Relaxed structures from a DFT study of these cases:
- the etch step (*Si)(*SiF)2SiF + F2(g) → (*Si)(*SiF)SiF2 + *SiF2 (F2 breaking the Si-Si chain bond) on Si(110), with one F on each top Si atom
- the etch step F2(g) → F (on a further Si) + F (on the site's neighbour Si), with the surface's Si-Si parted (the first reaction of F2 near the Si-Si chain bond of (*Si)(*SiF)2SiF) on Si(110), with one F on each top Si atom

They can include metastable forms, forms that only their symmetry keeps from distorting, and reference structures, such as a clean host or a free molecule. Many lattices were held, and may come from another functional. Learned potentials proposed many of the starting structures, and made any amorphous part.

A slab (14 F, 12 H and 60 Si atoms), relaxed in r2SCAN+rVV10 with the first 24 atoms held:
86
Lattice="11.531 0 0 0 10.8715 0 0 0 25" pbc="T T F"
H 0 0.874 6
H 3.844 0.874 6
H 7.687 0.874 6
H 1.922 3.203 6
H 5.766 3.203 6
H 9.609 3.203 6
H 0 6.309 6
H 3.844 6.309 6
H 7.687 6.309 6
H 1.922 8.639 6
H 5.766 8.639 6
H 9.609 8.639 6
Si 0 0 7.214
Si 3.844 0 7.214
Si 7.687 0 7.214
Si 1.922 4.077 7.214
Si 5.766 4.077 7.214
Si 9.609 4.077 7.214
Si 0 5.436 7.214
Si 3.844 5.436 7.214
Si 7.687 5.436 7.214
Si 1.922 9.513 7.214
Si 5.766 9.513 7.214
Si 9.609 9.513 7.214
Si 0 1.359 9.127
Si 3.844 1.359 9.127
Si 7.688 1.359 9.126
Si 1.922 2.717 9.127
Si 5.766 2.716 9.124
Si 9.61 2.716 9.125
Si 0.001 6.796 9.126
Si 3.844 6.796 9.126
Si 7.688 6.797 9.125
Si 1.922 8.154 9.127
Si 5.766 8.154 9.127
Si 9.61 8.154 9.128
Si 3.846 -0.001 11.045
Si 1.923 4.08 11.042
Si 5.766 4.08 11.037
Si 9.61 4.079 11.039
Si 0.001 5.434 11.04
Si 3.845 5.435 11.042
Si 7.688 5.434 11.038
Si 1.923 9.516 11.042
Si 5.767 9.514 11.045
Si 9.609 9.513 11.046
Si 0 10.869 11.043
Si 7.688 10.87 11.043
Si 0.002 1.357 12.96
Si 3.847 1.36 12.962
Si 7.687 1.358 12.96
Si 1.923 2.725 12.961
Si 5.768 2.729 12.957
Si 9.61 2.723 12.957
Si 0.001 6.791 12.958
Si 3.846 6.792 12.961
Si 7.686 6.781 12.961
Si 1.923 8.157 12.958
Si 5.769 8.157 12.964
Si 9.606 8.153 12.964
Si 1.923 4.087 14.887
Si 5.764 4.083 14.89
Si 9.615 4.084 14.883
Si 0.002 5.431 14.883
Si 3.845 5.431 14.888
Si 7.69 5.426 14.895
Si 1.924 9.519 14.881
Si 5.767 9.524 14.889
Si 9.61 9.521 14.886
Si 0.002 10.863 14.883
Si 3.843 10.865 14.884
Si 7.69 10.868 14.886
F 7.697 6.425 16.15
F 0.004 0.94 16.177
F 3.83 0.938 16.182
F 7.697 0.954 16.175
F 1.92 3.133 16.178
F 5.735 3.098 16.156
F 9.641 3.114 16.165
F 3.843 6.386 16.178
F 11.526 6.384 16.175
F 1.925 8.567 16.173
F 5.763 8.576 16.184
F 9.613 8.577 16.184
F 7.917 4.057 17.8
F 6.841 4.728 18.403

A slab (14 F, 12 H and 60 Si atoms), relaxed in r2SCAN+rVV10 with the first 24 atoms held:
86
Lattice="11.531 0 0 0 10.8715 0 0 0 25" pbc="T T F"
H 0 0.874 6
H 3.844 0.874 6
H 7.687 0.874 6
H 1.922 3.203 6
H 5.766 3.203 6
H 9.609 3.203 6
H 0 6.309 6
H 3.844 6.309 6
H 7.687 6.309 6
H 1.922 8.639 6
H 5.766 8.639 6
H 9.609 8.639 6
Si 0 0 7.214
Si 3.844 0 7.214
Si 7.687 0 7.214
Si 1.922 4.077 7.214
Si 5.766 4.077 7.214
Si 9.609 4.077 7.214
Si 0 5.436 7.214
Si 3.844 5.436 7.214
Si 7.687 5.436 7.214
Si 1.922 9.513 7.214
Si 5.766 9.513 7.214
Si 9.609 9.513 7.214
Si 0.001 1.358 9.127
Si 3.845 1.358 9.127
Si 7.688 1.359 9.126
Si 1.923 2.716 9.127
Si 5.766 2.716 9.124
Si 9.611 2.716 9.124
Si 0.001 6.796 9.126
Si 3.844 6.796 9.126
Si 7.688 6.797 9.125
Si 1.923 8.154 9.127
Si 5.766 8.153 9.126
Si 9.611 8.154 9.127
Si 1.923 4.079 11.042
Si 5.767 4.079 11.038
Si 9.611 4.079 11.036
Si 0.002 5.434 11.041
Si 3.845 5.434 11.042
Si 7.689 5.433 11.037
Si 1.924 9.516 11.043
Si 5.769 9.512 11.045
Si 9.61 9.512 11.045
Si 0.001 10.869 11.045
Si 3.847 10.868 11.044
Si 7.689 10.868 11.042
Si 0 1.358 12.963
Si 3.847 1.357 12.961
Si 7.691 1.356 12.959
Si 1.924 2.723 12.961
Si 5.77 2.724 12.956
Si 9.61 2.727 12.955
Si 0.003 6.791 12.96
Si 3.847 6.792 12.96
Si 7.692 6.776 12.964
Si 1.925 8.157 12.959
Si 5.774 8.152 12.963
Si 9.609 8.153 12.964
Si 1.925 4.086 14.886
Si 5.764 4.083 14.884
Si 9.62 4.078 14.887
Si 0.004 5.431 14.887
Si 3.846 5.43 14.885
Si 7.693 5.42 14.899
Si 1.924 9.519 14.882
Si 5.77 9.519 14.886
Si 9.611 9.52 14.888
Si 0.003 10.863 14.886
Si 3.846 10.862 14.883
Si 7.69 10.866 14.885
F 9.659 3.088 16.149
F 0.009 0.934 16.185
F 3.843 0.937 16.18
F 7.685 0.951 16.175
F 1.93 3.132 16.177
F 5.74 3.108 16.164
F 0.004 6.385 16.177
F 3.852 6.377 16.181
F 7.696 6.417 16.156
F 1.927 8.567 16.175
F 5.767 8.571 16.181
F 9.613 8.572 16.183
F 7.499 3.984 17.752
F 8.567 4.623 18.402

A slab (14 F, 12 H and 60 Si atoms), relaxed in r2SCAN+rVV10 with the first 24 atoms held:
86
Lattice="11.531 0 0 0 10.8715 0 0 0 25" pbc="T T F"
H 0 0.874 6
H 3.844 0.874 6
H 7.687 0.874 6
H 1.922 3.203 6
H 5.766 3.203 6
H 9.609 3.203 6
H 0 6.309 6
H 3.844 6.309 6
H 7.687 6.309 6
H 1.922 8.639 6
H 5.766 8.639 6
H 9.609 8.639 6
Si 0 0 7.214
Si 3.844 0 7.214
Si 7.687 0 7.214
Si 1.922 4.077 7.214
Si 5.766 4.077 7.214
Si 9.609 4.077 7.214
Si 0 5.436 7.214
Si 3.844 5.436 7.214
Si 7.687 5.436 7.214
Si 1.922 9.513 7.214
Si 5.766 9.513 7.214
Si 9.609 9.513 7.214
Si 0.004 1.357 9.137
Si 3.84 1.366 9.116
Si 7.685 1.355 9.125
Si 1.919 2.722 9.125
Si 5.768 2.715 9.124
Si 9.606 2.713 9.125
Si 3.85 6.79 9.126
Si 7.689 6.799 9.128
Si 11.528 6.8 9.122
Si 1.928 8.143 9.113
Si 5.764 8.158 9.14
Si 9.609 8.157 9.125
Si 3.835 0.015 11.03
Si 1.913 4.092 11.034
Si 5.776 4.078 11.037
Si 9.614 4.077 11.041
Si 3.857 5.425 11.039
Si 7.685 5.439 11.049
Si 11.523 5.436 11.034
Si 1.935 9.491 11.027
Si 9.615 9.522 11.036
Si 0.023 10.845 11.048
Si 7.681 10.863 11.039
Si 5.746 9.531 11.06
Si 3.839 1.427 12.908
Si 9.652 2.64 12.893
Si 1.897 2.74 12.946
Si 7.653 6.864 12.917
Si 1.928 8.081 12.908
Si 0.042 1.282 12.997
Si 7.693 1.348 12.951
Si 5.799 2.753 12.971
Si 3.871 6.771 12.958
Si 11.493 6.766 12.967
Si 5.731 8.228 13.018
Si 9.602 8.174 12.954
Si 3.782 0.077 14.799
Si 1.986 9.436 14.794
Si 7.706 0.017 14.891
Si 1.902 4.096 14.873
Si 5.786 4.086 14.92
Si 3.833 5.407 14.881
Si 11.484 5.428 14.913
Si 9.597 9.512 14.892
Si 5.71 9.671 14.944
Si 0.066 10.726 14.926
Si 9.968 3.621 14.988
Si 7.298 5.898 15.02
F 8.561 3.553 15.748
F 10.8 2.564 15.842
F 8.67 5.983 15.837
F 6.428 6.965 15.827
F 3.691 1.004 16.105
F 2.063 8.511 16.102
F 7.778 0.962 16.186
F 5.793 3.116 16.192
F 1.942 3.166 16.178
F 3.783 6.328 16.193
F 11.489 6.383 16.195
F 9.532 8.574 16.192
F 0.274 0.451 16.398
F 5.52 9.101 16.43

A slab (14 F, 12 H and 60 Si atoms), relaxed in r2SCAN+rVV10 with the first 24 atoms held:
86
Lattice="11.531 0 0 0 10.8715 0 0 0 25" pbc="T T F"
H 0 0.874 6
H 3.844 0.874 6
H 7.687 0.874 6
H 1.922 3.203 6
H 5.766 3.203 6
H 9.609 3.203 6
H 0 6.309 6
H 3.844 6.309 6
H 7.687 6.309 6
H 1.922 8.639 6
H 5.766 8.639 6
H 9.609 8.639 6
Si 0 0 7.214
Si 3.844 0 7.214
Si 7.687 0 7.214
Si 1.922 4.077 7.214
Si 5.766 4.077 7.214
Si 9.609 4.077 7.214
Si 0 5.436 7.214
Si 3.844 5.436 7.214
Si 7.687 5.436 7.214
Si 1.922 9.513 7.214
Si 5.766 9.513 7.214
Si 9.609 9.513 7.214
Si 0 1.359 9.126
Si 3.844 1.359 9.126
Si 7.687 1.359 9.126
Si 1.922 2.717 9.127
Si 5.765 2.716 9.124
Si 9.609 2.716 9.125
Si 0.001 6.796 9.126
Si 3.844 6.796 9.126
Si 7.688 6.797 9.125
Si 1.922 8.154 9.126
Si 5.766 8.154 9.127
Si 9.61 8.154 9.127
Si 1.922 4.079 11.042
Si 5.765 4.08 11.037
Si 9.609 4.08 11.038
Si 0 5.434 11.041
Si 3.844 5.434 11.042
Si 7.688 5.434 11.038
Si 1.922 9.516 11.042
Si 5.767 9.514 11.044
Si 9.609 9.513 11.044
Si 0 10.87 11.044
Si 3.845 10.87 11.044
Si 7.688 10.869 11.043
Si 3.845 1.359 12.962
Si 7.687 1.358 12.96
Si 11.53 1.358 12.961
Si 1.921 2.724 12.962
Si 5.766 2.727 12.956
Si 9.608 2.726 12.958
Si 0 6.789 12.96
Si 3.845 6.791 12.961
Si 7.687 6.783 12.961
Si 1.922 8.156 12.959
Si 5.768 8.156 12.963
Si 9.607 8.154 12.963
Si 1.921 4.085 14.887
Si 5.763 4.081 14.887
Si 9.611 4.081 14.889
Si -0.001 5.429 14.888
Si 3.844 5.429 14.888
Si 7.687 5.423 14.891
Si 1.923 9.519 14.881
Si 5.766 9.522 14.887
Si 9.609 9.521 14.884
Si 0.001 10.863 14.884
Si 3.843 10.865 14.886
Si 7.687 10.867 14.885
F 0.004 0.938 16.18
F 3.837 0.937 16.183
F 7.69 0.947 16.178
F 1.924 3.129 16.177
F 5.743 3.101 16.157
F 9.63 3.104 16.162
F 3.844 6.383 16.179
F 7.688 6.418 16.154
F 11.529 6.384 16.177
F 1.923 8.565 16.172
F 5.761 8.573 16.181
F 9.609 8.574 16.18
F 7.679 4.473 17.861
F 7.685 3.175 18.393

A slab (14 F, 12 H and 60 Si atoms), relaxed in r2SCAN+rVV10 with the first 24 atoms held:
86
Lattice="11.531 0 0 0 10.8715 0 0 0 25" pbc="T T F"
H 0 0.874 6
H 3.844 0.874 6
H 7.687 0.874 6
H 1.922 3.203 6
H 5.766 3.203 6
H 9.609 3.203 6
H 0 6.309 6
H 3.844 6.309 6
H 7.687 6.309 6
H 1.922 8.639 6
H 5.766 8.639 6
H 9.609 8.639 6
Si 0 0 7.214
Si 3.844 0 7.214
Si 7.687 0 7.214
Si 1.922 4.077 7.214
Si 5.766 4.077 7.214
Si 9.609 4.077 7.214
Si 0 5.436 7.214
Si 3.844 5.436 7.214
Si 7.687 5.436 7.214
Si 1.922 9.513 7.214
Si 5.766 9.513 7.214
Si 9.609 9.513 7.214
Si 0 1.359 9.127
Si 3.844 1.359 9.126
Si 7.687 1.359 9.126
Si 1.922 2.717 9.127
Si 5.765 2.717 9.125
Si 9.609 2.716 9.125
Si 0 6.796 9.126
Si 3.844 6.796 9.126
Si 7.687 6.796 9.125
Si 1.922 8.154 9.127
Si 5.766 8.154 9.127
Si 9.609 8.154 9.127
Si 1.922 4.079 11.042
Si 5.765 4.08 11.038
Si 9.609 4.08 11.037
Si 0 5.434 11.041
Si 3.843 5.434 11.041
Si 7.687 5.434 11.039
Si 1.922 9.516 11.042
Si 5.767 9.513 11.044
Si 9.609 9.513 11.045
Si -0.001 10.87 11.044
Si 3.845 10.869 11.043
Si 7.688 10.869 11.042
Si 3.844 1.357 12.961
Si 7.687 1.358 12.959
Si 11.529 1.358 12.962
Si 1.921 2.723 12.961
Si 5.766 2.725 12.956
Si 9.608 2.727 12.956
Si -0.001 6.791 12.96
Si 3.844 6.793 12.959
Si 7.688 6.78 12.964
Si 1.921 8.157 12.959
Si 5.769 8.155 12.963
Si 9.606 8.155 12.964
Si 1.921 4.086 14.886
Si 5.76 4.084 14.884
Si 9.614 4.079 14.888
Si -0.001 5.43 14.886
Si 3.842 5.431 14.883
Si 7.688 5.421 14.899
Si 1.921 9.519 14.882
Si 5.766 9.521 14.887
Si 9.608 9.522 14.887
Si 0 10.864 14.885
Si 3.843 10.863 14.884
Si 7.687 10.868 14.885
F 0.005 0.937 16.182
F 3.837 0.939 16.18
F 7.685 0.954 16.174
F 1.926 3.132 16.177
F 5.731 3.107 16.161
F 9.649 3.094 16.154
F -0.001 6.384 16.177
F 3.843 6.384 16.175
F 7.687 6.415 16.158
F 1.923 8.566 16.174
F 5.763 8.573 16.181
F 9.609 8.574 16.182
F 7.478 4.004 17.79
F 8.541 4.67 18.422

A slab (14 F, 12 H and 60 Si atoms), relaxed in r2SCAN+rVV10 with the first 24 atoms held:
86
Lattice="11.531 0 0 0 10.8715 0 0 0 27.5" pbc="T T F"
H 0 0.874 6
H 3.844 0.874 6
H 7.687 0.874 6
H 1.922 3.203 6
H 5.766 3.203 6
H 9.609 3.203 6
H 0 6.309 6
H 3.844 6.309 6
H 7.687 6.309 6
H 1.922 8.639 6
H 5.766 8.639 6
H 9.609 8.639 6
Si 0 0 7.214
Si 3.844 0 7.214
Si 7.687 0 7.214
Si 1.922 4.077 7.214
Si 5.766 4.077 7.214
Si 9.609 4.077 7.214
Si 0 5.436 7.214
Si 3.844 5.436 7.214
Si 7.687 5.436 7.214
Si 1.922 9.513 7.214
Si 5.766 9.513 7.214
Si 9.609 9.513 7.214
Si 0.025 1.389 9.101
Si 3.852 1.359 9.146
Si 7.675 1.366 9.12
Si 1.942 2.73 9.124
Si 9.606 2.709 9.118
Si 3.844 6.778 9.142
Si 7.675 6.788 9.127
Si 11.527 6.785 9.123
Si 1.919 8.135 9.111
Si 5.754 8.15 9.125
Si 9.606 8.146 9.112
Si 5.769 2.739 9.158
Si 9.645 9.608 10.944
Si 0.037 0.04 11.002
Si 7.667 0 11.026
Si 9.595 4.067 11.031
Si 11.521 5.404 11.027
Si 1.916 9.49 11.017
Si 5.743 9.512 11.039
Si 1.926 4.062 11.06
Si 5.764 4.056 11.13
Si 3.85 5.413 11.07
Si 7.696 5.445 11.059
Si 3.815 10.855 11.067
Si 7.862 7.021 12.808
Si 9.56 2.696 12.942
Si 11.523 6.788 12.914
Si 1.944 8.077 12.895
Si 5.79 8.15 12.949
Si 9.746 8.33 12.857
Si 7.642 1.323 12.964
Si 11.501 1.352 12.951
Si 5.684 2.629 13.035
Si 1.897 2.705 12.986
Si 3.881 6.727 13.014
Si 3.774 1.259 13.05
F 6.423 5.247 14.283
Si 7.933 5.734 14.72
Si 9.54 4.063 14.848
Si 11.425 5.439 14.841
Si 1.83 9.384 14.812
Si 1.783 4.093 14.894
Si 5.752 9.468 14.897
Si 9.605 9.559 14.865
Si 7.648 10.844 14.89
Si 0.004 10.857 14.869
Si 3.72 5.383 14.979
Si 3.747 10.674 14.969
Si 5.282 3.624 15.153
F 4.457 2.475 15.903
F 6.543 3.737 16.14
F 7.725 6.453 16.111
F 1.736 8.412 16.087
F 9.608 8.503 16.074
F 0.083 0.926 16.164
F 7.62 0.948 16.167
F 1.707 3.165 16.201
F 9.499 3.168 16.172
F 11.388 6.34 16.167
F 3.764 6.376 16.236
F 5.801 8.486 16.166
F 3.557 0.335 16.468

A slab (14 F, 12 H and 60 Si atoms), relaxed in r2SCAN+rVV10 with the first 24 atoms held:
86
Lattice="11.531 0 0 0 10.8715 0 0 0 27.5" pbc="T T F"
H 0 0.874 6
H 3.844 0.874 6
H 7.687 0.874 6
H 1.922 3.203 6
H 5.766 3.203 6
H 9.609 3.203 6
H 0 6.309 6
H 3.844 6.309 6
H 7.687 6.309 6
H 1.922 8.639 6
H 5.766 8.639 6
H 9.609 8.639 6
Si 0 0 7.214
Si 3.844 0 7.214
Si 7.687 0 7.214
Si 1.922 4.077 7.214
Si 5.766 4.077 7.214
Si 9.609 4.077 7.214
Si 0 5.436 7.214
Si 3.844 5.436 7.214
Si 7.687 5.436 7.214
Si 1.922 9.513 7.214
Si 5.766 9.513 7.214
Si 9.609 9.513 7.214
Si 3.844 1.357 9.124
Si 7.688 1.355 9.139
Si 11.523 1.368 9.114
Si 1.924 2.712 9.124
Si 5.763 2.716 9.126
Si 9.603 2.723 9.124
Si 0.006 6.79 9.124
Si 3.846 6.798 9.127
Si 7.685 6.801 9.122
Si 9.617 8.145 9.113
Si 1.921 8.158 9.14
Si 5.766 8.157 9.124
Si 11.52 0.019 11.028
Si 1.932 4.078 11.035
Si 5.771 4.077 11.044
Si 9.6 4.091 11.036
Si 0.012 5.424 11.038
Si 3.841 5.437 11.045
Si 7.68 5.436 11.033
Si 5.77 9.519 11.038
Si 9.621 9.494 11.027
Si 3.84 10.865 11.037
Si 1.901 9.538 11.054
Si 7.708 10.846 11.054
Si 11.526 1.429 12.909
Si 5.808 2.645 12.903
Si 9.583 2.739 12.95
Si 3.804 6.865 12.907
Si 9.614 8.084 12.907
Si 3.852 1.347 12.951
Si 7.726 1.28 13.009
Si 1.958 2.75 12.969
Si 0.029 6.776 12.953
Si 7.652 6.764 12.966
Si 1.886 8.233 13.01
Si 5.758 8.167 12.955
Si 11.467 0.077 14.798
Si 9.672 9.436 14.796
Si 3.859 0.014 14.89
Si 1.958 4.081 14.92
Si 9.608 4.103 14.872
Si 0.009 5.412 14.875
Si 7.658 5.431 14.915
Si 5.745 9.503 14.892
Si 1.862 9.668 14.937
Si 7.745 10.715 14.936
Si 6.148 3.619 15.002
Si 3.47 5.892 15.008
F 7.005 2.557 15.829
F 4.76 3.541 15.793
F 4.861 5.971 15.793
F 2.618 6.957 15.834
F 11.381 1.002 16.105
F 9.761 8.504 16.098
F 3.933 0.954 16.188
F 1.958 3.114 16.193
F 9.659 3.182 16.183
F 11.492 6.329 16.188
F 7.657 6.398 16.189
F 5.672 8.565 16.192
F 7.94 0.423 16.417
F 1.669 9.085 16.417

A slab (14 F, 12 H and 60 Si atoms), relaxed in r2SCAN+rVV10 with the first 24 atoms held:
86
Lattice="11.531 0 0 0 10.8715 0 0 0 27.5" pbc="T T F"
H 0 0.874 6
H 3.844 0.874 6
H 7.687 0.874 6
H 1.922 3.203 6
H 5.766 3.203 6
H 9.609 3.203 6
H 0 6.309 6
H 3.844 6.309 6
H 7.687 6.309 6
H 1.922 8.639 6
H 5.766 8.639 6
H 9.609 8.639 6
Si 0 0 7.214
Si 3.844 0 7.214
Si 7.687 0 7.214
Si 1.922 4.077 7.214
Si 5.766 4.077 7.214
Si 9.609 4.077 7.214
Si 0 5.436 7.214
Si 3.844 5.436 7.214
Si 7.687 5.436 7.214
Si 1.922 9.513 7.214
Si 5.766 9.513 7.214
Si 9.609 9.513 7.214
Si 0.008 1.369 9.113
Si 3.843 1.355 9.14
Si 7.686 1.357 9.124
Si 1.928 2.723 9.125
Si 5.767 2.716 9.127
Si 9.607 2.711 9.123
Si 3.846 6.8 9.124
Si 7.684 6.798 9.125
Si 11.525 6.79 9.124
Si 1.915 8.145 9.114
Si 5.765 8.157 9.124
Si 9.61 8.157 9.138
Si 0.012 0.02 11.025
Si 1.932 4.089 11.039
Si 5.76 4.075 11.047
Si 9.599 4.076 11.034
Si 3.852 5.435 11.036
Si 7.69 5.436 11.041
Si 11.519 5.421 11.036
Si 1.911 9.494 11.028
Si 5.759 9.52 11.039
Si 9.63 9.54 11.05
Si 7.69 10.865 11.037
Si 3.823 10.849 11.056
Si 0.003 1.428 12.907
Si 5.726 2.649 12.913
Si 11.501 6.775 12.948
Si 7.731 6.871 12.895
Si 1.916 8.083 12.907
Si 3.806 1.282 13.014
Si 7.678 1.344 12.955
Si 1.946 2.739 12.955
Si 9.571 2.748 12.968
Si 3.878 6.761 12.97
Si 5.773 8.165 12.953
Si 9.648 8.235 13.002
Si 0.063 0.075 14.793
Si 1.858 9.434 14.796
Si 7.67 0.007 14.892
Si 1.914 4.105 14.877
Si 9.565 4.082 14.915
Si 3.865 5.429 14.921
Si 11.513 5.414 14.872
Si 5.783 9.497 14.893
Si 9.67 9.665 14.931
Si 3.785 10.713 14.939
Si 5.378 3.618 15.016
Si 8.053 5.893 14.991
F 6.644 5.967 15.747
F 4.515 2.549 15.826
F 6.758 3.537 15.821
F 8.887 6.949 15.845
F 0.15 1.004 16.098
F 1.765 8.506 16.1
F 7.6 0.945 16.192
F 9.565 3.121 16.192
F 1.864 3.187 16.191
F 0.028 6.337 16.183
F 3.866 6.396 16.194
F 5.856 8.557 16.191
F 3.591 0.416 16.423
F 9.871 9.073 16.406

A slab (14 F, 12 H and 60 Si atoms), relaxed in r2SCAN+rVV10 with the first 24 atoms held:
86
Lattice="11.531 0 0 0 10.8715 0 0 0 27.5" pbc="T T F"
H 0 0.874 6
H 3.844 0.874 6
H 7.687 0.874 6
H 1.922 3.203 6
H 5.766 3.203 6
H 9.609 3.203 6
H 0 6.309 6
H 3.844 6.309 6
H 7.687 6.309 6
H 1.922 8.639 6
H 5.766 8.639 6
H 9.609 8.639 6
Si 0 0 7.214
Si 3.844 0 7.214
Si 7.687 0 7.214
Si 1.922 4.077 7.214
Si 5.766 4.077 7.214
Si 9.609 4.077 7.214
Si 0 5.436 7.214
Si 3.844 5.436 7.214
Si 7.687 5.436 7.214
Si 1.922 9.513 7.214
Si 5.766 9.513 7.214
Si 9.609 9.513 7.214
Si 0.025 1.389 9.1
Si 3.852 1.359 9.146
Si 7.675 1.366 9.12
Si 1.942 2.73 9.123
Si 9.606 2.708 9.117
Si 3.843 6.778 9.142
Si 7.675 6.789 9.126
Si 11.527 6.786 9.122
Si 1.92 8.136 9.111
Si 5.754 8.15 9.125
Si 9.606 8.146 9.112
Si 5.769 2.738 9.159
Si 9.645 9.607 10.945
Si 0.036 0.039 11.001
Si 7.666 -0.001 11.027
Si 9.595 4.066 11.029
Si 11.521 5.404 11.026
Si 1.917 9.49 11.018
Si 5.742 9.512 11.039
Si 1.925 4.062 11.06
Si 5.763 4.058 11.131
Si 3.849 5.414 11.07
Si 7.696 5.443 11.057
Si 3.816 10.857 11.069
Si 7.861 7.017 12.806
Si 11.502 1.353 12.949
Si 9.56 2.695 12.939
Si 11.521 6.786 12.913
Si 1.942 8.075 12.895
Si 5.789 8.147 12.947
Si 9.744 8.328 12.859
Si 7.643 1.322 12.965
Si 5.689 2.636 13.039
Si 1.897 2.704 12.985
Si 3.878 6.726 13.015
Si 3.778 1.262 13.053
F 6.402 5.289 14.332
Si 7.933 5.741 14.725
Si 9.53 4.06 14.845
Si 11.416 5.437 14.84
Si 1.83 9.384 14.81
Si 1.775 4.09 14.893
Si 5.753 9.464 14.895
Si 9.608 9.561 14.866
Si 7.648 10.842 14.891
Si 0.005 10.859 14.865
Si 3.71 5.379 14.979
Si 3.748 10.671 14.969
Si 5.276 3.625 15.16
F 4.454 2.466 15.899
F 7.771 6.473 16.115
F 1.734 8.413 16.085
F 9.621 8.514 16.083
F 0.084 0.928 16.161
F 7.617 0.946 16.167
F 1.703 3.162 16.2
F 9.49 3.163 16.168
F 6.534 3.734 16.151
F 11.385 6.338 16.166
F 3.757 6.375 16.235
F 5.802 8.477 16.161
F 3.557 0.327 16.47
